Simulation summary

an adatom of Nb on free-standing monolayer 2H-WS2 was studied in HSE06 (remark: the same atoms are lower as another defect; such sites, shapes and spins missed their lab check), where its height of the Nb atom above the sheet's outer atomic plane (charge +1) equals 1.59 Å, its Bader charge of the Nb atom (charge +1) equals 1.06 e, its net spin moment (charge 0) equals 5 μB, its distance from the Nb atom to its nearest neighbour, S (charge 0) equals 2.40 Å, its height of the Nb atom above the sheet's outer atomic plane (charge 0) equals 1.47 Å and its Bader charge of the Nb atom (charge 0) equals 0.95 e.